Calculated properties

DFT-HSE06 run on RbIO₃ (rubidium iodate) [No. 31] finished: lattice parameter a = 6.465 Å, lattice parameter b = 4.563 Å, c = 6.516 Å, ρ_calc = 4.499 g cm⁻³, mean nearest-neighbor separation = 2.064 Å, shortest nearest-neighbor distance = 1.802 Å [expt.: RbIO3 (R3m): density 4.56 g/cm³]